adsorbed AlBr₂Cl on Al-terminated Al₃Ti(110) was studied in rev-vdW-DF2, where its minimum adsorbate–surface Al–Ti distance equals 2.72 Å, its shortest bond from adsorbate Al to surface Al equals 2.92 Å, its minimum adsorbate–surface Br–Al distance equals 2.54 Å, its minimum adsorbate–surface Cl–Al distance equals 2.36 Å, its r_max(Al–Br), adsorbate-internal bonds equals 2.55 Å and its r(Al–Cl) within the adsorbate equals 2.38 Å. AlH₂I on Al-terminated γ-TiAl(110) was studied in rev-vdW-DF2 (remark: a bond is so stretched that an adsorbate may be little more than its pieces), where its minimum adsorbate–surface Al–Ti distance equals 2.63 Å, its shortest bond from adsorbate Al to surface Al equals 2.77 Å, its minimum adsorbate–surface H–Ti distance equals 1.83 Å, its minimum adsorbate–surface H–Al distance equals 1.78 Å, its r(Al–H) within the adsorbate equals 1.81 Å and its r(Al–I) within the adsorbate equals 2.53 Å.